{"compound": "zinc silicate-IV", "system": "Li interstitial defect", "method": "DFT (r2SCAN)", "remark": "may include the filling of a band", "binding energy E_b of one inserted Li atom [eV]": 0.25, "intercalation voltage for one added Li atom [V]": 0.25}